Simulation summary

LiB18N18 in C2/m / r²SCAN+D4 / formation energy: -1.32 eV per atom
CrMoO3 in R-3 / r²SCAN+U / formation energy: -2.15 eV per atom